Simulation summary

At the r²SCAN level, LaAg2ZnF8 [P-1] shows an electric field gradient (EFG) Vzz at zinc nuclei of -7.02 ×10²¹ V/m², an EFG asymmetry (Zn) of 0.87, a magnitude of CQ(Zn) of 20.7 MHz and a highest pure quadrupole resonance frequency of zinc of 5.59 MHz.